Calculated properties

Formula	Space group	Functional	Magnetic moment per atom [μ_B/atom]
HgBe₂Se₃	C222₁, #20	r2SCAN+rVV10	0.00